Tl2HfS3 [P2_1/m] by r²SCAN → calculated band gap 1.2 eV
LaCuMgTe3 [Cmcm] by r²SCAN+rVV10 → crystal density 6.33 g/cm³, E_compound − E_competing phases 48 meV atom⁻¹, cohesive energy per atom 4.06 eV/atom